Simulation summary

CaTiGe2O7 in C2 / vdW-DF-C09 / calculated E_g 3.19 eV